{"formula": "gaseous GaMe(NMe2)2⁻", "case": "doublet, anion of: bis(dimethylamido)(methyl)gallium", "xc": "ωB97X-D3(BJ)", "remark": "the ion is at best metastable", "gallium–carbon distance (centre to ligand) [Å]": 2.023, "gallium–nitrogen distance (centre to ligand) [Å]": 1.937, "smallest carbon–gallium–nitrogen angle [degrees]": 109, "largest ∠C–Ga–N [degrees]": 111, "nitrogen–gallium–nitrogen angle [degrees]": 107}
{"formula": "gaseous GaFBr2⁺", "case": "doublet, cation of: dibromofluorogallium", "xc": "ωB97X-D3(BJ)", "ZPE [eV]": 0.106}
{"formula": "bare NiAl(110) surface", "case": "O atom (bonded to 2 H, and to Al of the surface) of intact adsorbed H2O, θ = 1.08 nm⁻²", "xc": "r²SCAN ΔSCF on r²SCAN+rVV10 geometries", "remark": "not checked against measurements", "E_B(O 1s) + Φ(adsorbate-free surface) − E_B(O 1s of O bonded to 2 H in gas-phase H2O) [eV]": -0.85, "initial-state O 1s CLS vs O bonded to 2 H in H2O(g), after adding Φ of the adsorbate-free surface [eV]": 2.90, "O 1s binding-energy shift due to final-state effects, relative to oxygen bonded to 2 hydrogen atoms in gaseous H2O, after adding the work function of the surface without adsorbates [eV]": -3.75}
{"formula": "the reaction SiF2N(CH3)2* → SiFN(CH3)2* + F* on Si-terminated IrSi(011) (axes b < a < c)", "xc": "rev-vdW-DF2", "stretched Si-F bond length in the TS geometry (bond breaking) [Å]": 1.99, "TS imaginary mode frequency with a frozen slab (absolute value) [1/cm]": 190, "Bader charge on the adsorbate in the transition state (net) [e]": -0.13, "E_ZPE(TS) − E_ZPE(IS) [eV]": -0.04}
{"formula": "gaseous NMe3", "case": "name: trimethylamine", "xc": "ωB97X-D3(BJ)", "partial charge per CH3 group (Hirshfeld) [e]": 0.06, "Hirshfeld charge on N [e]": -0.17}
{"formula": "ZB gallium monoarsenide", "case": "vacancy on As's site, [defect] = 1×10²⁰ cm⁻³, q = +3, ignoring scattering from mobile carriers", "xc": "PBEsol (partly with r²SCAN force constants) + T-matrix and Boltzmann transport", "remark": "the same calculation in r2SCAN missed its lab check on dopants that give free carriers; the defect's scattering is probably a little low; a lower structure may have been missed; this charge state may not be the stable one", "phonon thermal conductivity k_ph at 300 K for a Casimir length of 20 nm [W/(m K)]": 3.93, "phonon thermal conductivity k_ph at 300 K for a Casimir length of 100 nm [W/(m K)]": 6.37, "phonon thermal conductivity k_ph at 300 K for a Casimir length of 1000 nm [W/(m K)]": 9.42}
{"formula": "Mg3Pt2Al", "sg": "Fd-3m", "case": "relaxed using the r2SCAN functional", "xc": "LAK + Boltzmann transport with a constant mean free path", "remark": "the same calculation in r2SCAN missed its lab check", "apparent carrier concentration from the magnitude of the mean Hall coefficient at 295 K [×10²² cm⁻³]": 5.68, "μ_H/λ at 295 K (mean free path λ in nm) [cm² V⁻¹ s⁻¹]": 0.621}
{"formula": "the reaction CH2CHCC* → CHCHCC* + H* on Ru(10-15)", "xc": "rev-vdW-DF2", "remark": "not checked against measurements", "reaction energy E_rxn, non-interacting separate adsorbates [eV]": 0.03}
{"formula": "polar orthorhombic (Pca21) HfO2", "case": "(001) epitaxial film, +1% biaxial strain, polarization reversal of 32 formula units along the lowest path found without constraints", "xc": "DFT (PBEsol)", "remark": "not checked against measurements", "ΔE_sw (switching barrier) [meV per formula unit]": 36.7}
{"formula": "beta-trisilicon tetranitride", "case": "Si_N-H_i pair, charge +1, spin 1/2, on the N site with 3 Si at a mean 1.74 Å, about Cs symmetry, nucleus: Si with 3 N at 1.72 to 1.75 Å and 1 Si at 2.19 Å, 2.19 Å from the atom with the most spin, mean of 2 alike", "xc": "PBEsol on HSE06 geometries", "remark": "this charge is never the stable one", "atomic spin population (Voronoi partitioning) [electrons]": 0.033}
{"formula": "cleavage of iodine from surface-bound SiCl2I2, with SiCl2I and I both staying adsorbed, on Mo3Si(110) terminated by silicon", "xc": "r²SCAN+rVV10//rev-vdW-DF2", "remark": "the same calculation in rev-vdW-DF2 missed its lab check; the barrier may be too low, as DFT didn't follow the whole path; the saddle is mainly another motion than the bond's breaking", "activation barrier relative to the adsorbed reactant [eV]": 0.23, "energy of the activated complex relative to the reactant in the gas phase [eV]": -1.82}
{"formula": "the gas-phase reaction Zr(nPr)(NMe2)3 → ZrH(NMe2)3 + propene", "xc": "PBE0-D3(BJ)", "remark": "not checked against measurements", "one-step enthalpic barrier at 298 K [kJ/mol]": 127.4, "molar entropy of activation for one step at 298 K and 1 bar [J/(mol K)]": -10}
{"formula": "HCl-induced Si–Si bond scission in the silicon model cluster Si(SiH3)(OH)2–SiH3 in the aqueous phase", "case": "direct reaction with 1 M pre-associated etchant without forming an adduct, 3 extra explicit solvent waters", "xc": "ωB97M-V/SMD//B3LYP-D4", "remark": "this method missed its lab check", "ΔG_RC relative to isolated reactants (T = 25 °C) [kJ/mol]": 9.1, "G(TS) − G(separated reactants) at 25 °C for forming Si-Cl, breaking Si-Si and transferring 3 H [kJ/mol]": 106.4, "Gibbs free energy of the product complex relative to the separated reactants at 25 °C [kJ/mol]": -78.8}
{"formula": "clean copper (111) surface", "case": "inhibitor layer of benzenethiol (bound by PhSH → C6H5S* + ½ H2), lateral cell area 1.48 nm², 0.7 molecules per square nanometre", "xc": "r²SCAN+rVV10", "mean S-Cu bond length to the surface [Å]": 2.42, "mean C-Cu bond length to the surface [Å]": 2.29, "mean net Bader charge of the largest adsorbed fragment per molecule [e]": -0.40, "change in the cell's dipole moment from the uninhibited surface (positive if its positive end points outward) [e Å]": 0.45}
{"formula": "H interstitial in an amorphous Ga-Zn mixed oxide (Ga:Zn = 1:5 by moles of metal)", "case": "150-atom supercell, sample 2", "xc": "HSE06 (relaxed in HSE06) + transition-state theory with r²SCAN prefactors", "remark": "a learned potential made the glass; the activation energy is too high, to judge by measurements", "log10 of the defect diffusion coefficient in cm²/s for charge state +1 at 100 °C": -18.3, "log10 of the defect diffusion coefficient in cm²/s for charge state +1 at 200 °C": -14.7, "log10 of the defect diffusion coefficient in cm²/s for charge state +1 at 300 °C": -12.4, "log10 of the defect diffusion coefficient in cm²/s for charge state +1 at 400 °C": -10.7}
{"formula": "gaseous TeS2⁺", "case": "doublet, rearranged, cation of: tellurium disulfide", "xc": "ωB97X-D3(BJ)", "smallest Te–S separation [Å]": 2.305, "sulfur–tellurium–sulfur angle [degrees]": 55}
{"formula": "ZnO (zinc monoxide)", "sg": "P63mc", "case": "Ga on Zn's site at the I2 stacking fault on (0001), q = +1", "xc": "r2SCAN meta-GGA", "remark": "not checked against measurements", "dopant segregation energy at the site closest to the fault plane, taken from the side of the polar fault with the lower dopant energy, negative values meaning segregation is favored [eV]": 0.121, "dopant segregation energy at the most favorable site near the fault, taken from the side of the polar fault with the lower dopant energy, negative values meaning segregation is favored [eV]": 0.001}
{"formula": "bare Ru(0001) versus methylated amorphous SiO2 (a model of SiOCH), with 2.8 Si-CH3 and 1.4 OH per nm²", "case": "initial uptake of bis(ethylcyclopentadienyl)ruthenium after the inhibitor pentanenitrile (100 Pa; a layer with a one-molecule gap in each cell wherever it stays), precursor at 10 Pa", "xc": "transition-state theory on r²SCAN+rVV10 (no better than guessing on published processes)", "remark": "this method missed its lab check on sticking probabilities; first steps on ideal surfaces, not a film's selectivity; one patch of a glass that a learned potential made; the slab may have a lower form; this approach missed its lab check on selectivity; uptake on Ru(0001) is rough; uptake on SiOCH may be too high", "log10 of the Ru(0001)/SiOCH uptake rate ratio at 250 °C": 16.4, "log10 of the Ru(0001)/SiOCH uptake rate ratio at 350 °C": 12.9}
{"formula": "otherwise bare Si(001)-2×1 surface with rebonded SB-type steps", "case": "reaction H* + H* → H2(g) (recombinative desorption) at two neighbouring rebonded atoms at a step's foot (Si-H and Ge-H), 4.73 nm² surface cell", "xc": "r²SCAN+rVV10", "remark": "not checked against measurements; a structure isn't fully relaxed; the steps were kept buckled, though a level form with spins is lower in some methods", "reaction energy to the separated products [eV]": 1.78, "energy of reaction to the adsorbed products (desorption not included) [eV]": 1.72, "ΔE_des of the gaseous product [eV]": 0.06}
{"formula": "the gas-phase reaction MoO2HBr → MoO2 + HBr", "xc": "transition-state theory on ωB97M(2)//PBE0-D3(BJ)", "remark": "not checked against measurements; the saddle lies below the separated products; the products need a change of spin", "log10[k∞(200 °C)/s⁻¹]": -18.2, "log10[k∞(300 °C)/s⁻¹]": -12.0, "log10[k∞(400 °C)/s⁻¹]": -7.7}
{"formula": "methylated amorphous SiO2 with 2.8 × 10¹⁴ Si-CH3/cm² and 1.4 × 10¹⁴ OH/cm² (SiOCH model)", "case": "reaction C5H9O2* + H* → tBuCOOH at a full inhibitor layer of pivalic acid (bound by tBuCOOH + OH* → C5H9O2* + H2O; 0.7 per nm²), 1.45 nm² supercell", "xc": "optB88-vdW//r²SCAN+rVV10", "remark": "r2SCAN+rVV10 missed its lab check on layers' densities and losses; a lower path may exist; one patch of a glass that a learned potential made; the products lie above the transition state; the saddle may be that of another motion; the slab may have a lower form", "activation energy (E_act) [eV]": 0.87}
{"formula": "rupture of the Si–N linkage upon HF2⁻ attack on Si(NH2)3–NH2 (a molecular model of silicon nitride) in aqueous media", "case": "plus 3 explicit H2O, etchant conc. 1 M, proceeding associatively", "xc": "ωB97M-V/SMD//B3LYP-D4", "remark": "this method missed its lab check", "ΔG_RC relative to isolated reactants (T = 25 °C) [kJ/mol]": 19.1, "G_rel of the 1st TS (forming Si–F bond, 25 °C, zero at separated reactants) [kJ/mol]": 31.9, "Gibbs free energy of the first intermediate (adduct) relative to the separated reactants at 25 °C [kJ/mol]": -24.0, "Gibbs free energy of the second intermediate (adduct) relative to the separated reactants at 25 °C [kJ/mol]": -24.1, "ΔG of TS2 vs. separated reactants (Si–N cleavage, 25 °C) [kJ/mol]": -1.2, "Gibbs free energy of the product complex relative to the separated reactants at 25 °C [kJ/mol]": -64.7}
{"formula": "amorphous Nb2O5 network", "case": "reaction Nb-O + H2O → Nb-OH + H-O of one molecule with one Nb-O bond, with the unreacted molecule near a typical 2 Å bond between the Nb to be attacked (6 O neighbors) and the leaving O (2 Nb neighbors, bond angle 163°)", "xc": "r²SCAN+rVV10", "remark": "a learned potential made the glass; other bonds change too", "q_Bader(attacked Nb) [e]": 2.87, "Bader charge on the leaving O atom [e]": -1.13, "Bader charge on the O atom of the molecule [e]": -1.30, "q_Bader(transferred H) [e]": 0.68}
{"formula": "OsAl", "sg": "Pm-3m", "xc": "RPBE", "remark": "not checked against measurements", "G/A (ballistic) across (001) [×10¹⁵ S/m²]": 1.23, "G/A (ballistic) across (110) [×10¹⁵ S/m²]": 1.33, "G/A (ballistic) across (111) [×10¹⁵ S/m²]": 1.36, "average Sharvin conductance per unit area over all plane orientations [×10¹⁵ S/m²]": 1.32}